r2SCAN+rVV10 gives the I4₁/amd YSi₂(001)/Cmcm TiSi₂(010) interface an interface separation energy of 2.52 J/m^2, a d_min (film–substrate) of 2.43 angstrom and a Φ(film) − Φ(substrate) of 0.78 eV.
r2SCAN+rVV10 predicts that the P4₂/ncm AuI(001)/P6₃mc AlN(101̄0) interface has an interface separation energy of 0.35 J/m^2, a d_min (film–substrate) of 3.04 angstrom and an interface dipole (ID) of -0.28 eV.
r2SCAN+rVV10 predicts that the R3̄m Sb(0001)/Fd3̄m HfMo₂(100) interface has an interface separation energy of 3.07 J/m^2, a d_min (film–substrate) of 2.69 angstrom and a Φ(film) − Φ(substrate) of 0.81 eV.
r2SCAN+rVV10 gives I-42m Ag2BaGeS4(100) on Pnma YF3(101) an interface separation energy of 0.56 J/m^2, a d_min (film–substrate) of 2.55 angstrom and an interface dipole (ID) of 0.33 eV.
r2SCAN+rVV10 predicts that the Fm3̄m Ni(100)/Fm3̄m TaN(100) interface has an interface separation energy of 3.37 J/m^2, a d_min (film–substrate) of 2.23 angstrom and a Φ(film) − Φ(substrate) of 1.90 eV.
r2SCAN+rVV10 predicts that the Pmn2₁ Cu₃AsS₄(110)/P6₃mc AlN(101̄0) interface has an interface separation energy of 0.92 J/m^2, a d_min (film–substrate) of 1.95 angstrom and an interface dipole (ID) of 0.38 eV.
r2SCAN+rVV10 gives the P6₃/mmc Tl(101̄1)/R3̄m RbSmS₂(0001) interface (remark: this method failed a lab check: work of separation) an interface separation energy of 0.21 J/m^2.
r2SCAN+rVV10 predicts that Ag(001) on top of B-terminated W₂B(001) (CuAl2 type) has a work of interfacial separation per unit area of 2.40 J/m^2, an adhesion work (no more than twice the surface energy of the metal) of 2.40 J/m^2, a contact angle (CA) of 31 deg and an interface spacing of 1.69 angstrom.
r2SCAN+rVV10 predicts that the P6₃mc PbI₂(0001) [4H polytype]/C2/c LaNbO₄(221̄) interface has an interface separation energy of 0.40 J/m^2, a d_min (film–substrate) of 2.22 angstrom and an interface dipole (ID) of 0.15 eV.
r2SCAN+rVV10 gives the Cmce BaSiN₂(010)/F4̄3m AlSb(110) interface an interface separation energy of 0.40 J/m^2, a d_min (film–substrate) of 3.60 angstrom and an interface dipole (ID) of -2.52 eV.
r2SCAN+rVV10 predicts that the R3̄m MgAl₂Se₄(0001)/Fdd2 Sr₃P₄(010) interface has an interface separation energy of 0.26 J/m^2, a d_min (film–substrate) of 3.24 angstrom and an interface dipole (ID) of 0.13 eV.
r2SCAN+rVV10 gives P21/c Pt5Se4(001) on F-43m InSb(110) (remark: this method failed a lab check: work of separation) an interface separation energy of 0.83 J/m^2.